BiY3Li4F16 in P-4 by r²SCAN → bulk elastic modulus 85 GPa
Al2GaTe4 in C2/m by a learned potential, on a structure that the potential relaxed and DFT didn't → volume of the MLFF-optimized structure without DFT optimization 36.04 Å³/atom, ΔEf with both energy and relaxation from an ML potential instead of DFT -0.310 eV/atom, MLIP energy above competing phases (MLIP-relaxed structure, no DFT relaxation) 222 meV atom⁻¹
Cs9TaAs8I6 in P4 by HSE06 → calculated direct band gap 2.92 eV, calculated Eg^SOC 2.78 eV
SnZn4P4 in P42/nmc, NM calculation by r²SCAN+rVV10 → density ρ 4.68 g/cm3, cohesive energy (E_coh) 2.96 eV/atom